| Crystal | Symmetry | Case | Functional | Remark | ¹³C hyperfine A-tensor eigenvalue closest to zero [MHz] | Intermediate-magnitude principal value of the ¹³C hyperfine tensor [MHz] | ¹³C hyperfine tensor eigenvalue with the largest absolute value [MHz] | Core spin-polarisation contribution to the ¹³C Fermi contact term [MHz] |
|---|---|---|---|---|---|---|---|---|
| Ge-I | - | carbon-hydrogen pair (C_Ge–H_i), at the measured lattice, charge 0, spin 1/2, about C3v symmetry, nucleus: C with 1 H at 1.11 Å and 3 Ge at 2.05 to 2.06 Å, part of the defect, 3.28 Å from the atom with the most spin | HSE06 | - | 76.6 | 76.6 | 98.8 | -7.06 |
| 3C-SiC | F-43m | Al on Si's site next to C on Si's site, 3C polytype, charge 0, spin 1/2, about Cs symmetry, nucleus: C with 3 Si at 1.85 to 1.87 Å and 1 Al at 1.95 Å, 3.27 Å from the atom with the most spin, mean of 2 alike | HSE06 | - | 1.65 | 1.78 | 19.3 | -6.41 |
| wurtzite AlN | No. 186 | carbon-magnesium pair (C_N–Mg_Al), charge 0, spin 1, about Cs symmetry, nucleus: C with 3 Al at 1.95 to 2.03 Å and 1 Mg at 2.24 Å, part of the defect and with the most spin | HSE06 | the ground state is unsure | -41.8 | 45.4 | 55.2 | -69.7 |
| diamond (C) | - | nitrogen-nitrogen pair (N_C–N_C), charge +1, spin 1/2, about D3d symmetry, nucleus: C with 1 N at 1.48 Å and 3 C at 1.53 to 1.55 Å, 1.48 Å from the atom with the most spin, mean of 6 alike | HSE06 | - | -10.6 | -14.0 | -15.0 | 1.60 |